DFT results

[r²SCAN] cubic GaCuCoTa (space group No. 216): sizes of spin moments (with spin-orbit coupling, Co) = 0.68 μB
[r2SCAN+rVV10] MnH2Te2 (space group C2/m): sizes of spin moments (with spin-orbit coupling, Mn) = 3.54 μB, sizes of spin moments (with spin-orbit coupling, Te) = 0.18 μB, net spin moment (with spin-orbit coupling) = 3.09 μB per formula unit
[r²SCAN] orthorhombic PuPaZn2O8 (space group No. 65): sizes of spin moments (with spin-orbit coupling, Pu) = 0.93 μB, net spin moment (with spin-orbit coupling) = 0.94 μB per formula unit
[r²SCAN] trigonal Ga2Pt2MnTi (space group No. 164): sizes of spin moments (with spin-orbit coupling, Ti) = 0.83 μB, sizes of spin moments (with spin-orbit coupling, Mn) = 3.80 μB, net spin moment (with spin-orbit coupling) = 2.75 μB per formula unit
[r²SCAN] monoclinic RaPaP2O8 (space group No. 15): sizes of spin moments (with spin-orbit coupling, Pa) = 0.76 μB
[r²SCAN] monoclinic EuRaF5 (space group No. 15): sizes of spin moments (with spin-orbit coupling, Eu) = 5.87 μB
[r²SCAN] Mn3FeIr4 (space group Pmmm): sizes of spin moments (with spin-orbit coupling, Mn) = 3.44 μB, sizes of spin moments (with spin-orbit coupling, Fe) = 3.15 μB, net spin moment (with spin-orbit coupling) = 0.44 μB per formula unit
[r²SCAN] hexagonal GaIrFe (space group No. 189): sizes of spin moments (with spin-orbit coupling, Fe) = 3.21 μB, net spin moment (with spin-orbit coupling) = 3.42 μB per formula unit
[r²SCAN] tetragonal Zn4Au5Zr (space group No. 123): sizes of spin moments (with spin-orbit coupling, Zr) = 0.40 μB
[r²SCAN] orthorhombic Ir3Rh3Fe2 (space group No. 47): sizes of spin moments (with spin-orbit coupling, Fe) = 3.27 μB
[r²SCAN] triclinic Ta2CuO6 (space group No. 2): sizes of spin moments (with spin-orbit coupling, Cu) = 0.69 μB
[r2SCAN+rVV10] monoclinic OsAg2NaCl8 (space group No. 10): sizes of spin moments (with spin-orbit coupling, Os) = 1.22 μB